Computed values

P diffusion along the Σ5 (310)[001] symmetric tilt grain boundary in bcc Mo
functional: r2SCAN meta-GGA
remark: this method missed its lab check
segregation energy from the Mo lattice interior, most stable bulk site as reference (negative = stable segregation): -1.61 eV